Simulation summary

## a-Ta2O5 slab with 4.7 surface OH per nm², reaction [C5H7O2]* + HfCl4 → Cl* + [C5H7O2]HfCl3* at a full inhibitor layer of acetylacetone (enol) (bound by Hacac + OH* → C5H7O2* + H2O; 3.1 per nm²), less one molecule per cell,, in-plane cell area 1.27 nm²
optB88-vdW//r²SCAN+rVV10 results
remark: not checked against measurements; a higher saddle may lie on the way; from a constrained structure, not a true saddle; one patch of a glass that a learned potential made; the slab has a lower form
transition-state energy (relative to the separated reactants): -0.88 eV
activation barrier (from the adsorbed state): 1.63 eV

## 4H-carborundum (P63mc), F–P complex (F_{C}–P_{C}), most stable geometry for each charge state
HSE06 results
remark: not checked against measurements
transition level above the valence band top at a hydrostatic volume change of -1.5% (+2/+1): 2.449 eV
transition level above the valence band top at a hydrostatic volume change of +1.5% (+2/+1): 2.377 eV
transition level above the valence band top at -2% biaxial strain in the (001) plane (+2/+1): 2.083 eV
transition level above the valence band top at +2% biaxial strain in the (001) plane (+2/+1): 2.539 eV
transition level above the valence band top at -1% strain under uniaxial stress along [100] in the most favourable orientation (+2/+1): 2.338 eV
transition level above the valence band top at +1% strain under uniaxial stress along [100] in the most favourable orientation (+2/+1): 2.433 eV